Q: What does RPBE//r2SCAN+rVV10 give for the reaction Hf* + Hdmae(g) → Hf(dmae)* + H* (on O) (dmae = 2-dimethylaminoethoxide) at a top Hf atom (originally bonded to 6 O) on bare m-HfO2(-111) surface (A = 1.31 nm² per surface cell) (remark: not checked against measurements)?
A: The reaction energy of the ligand's uptake is -0.77 eV.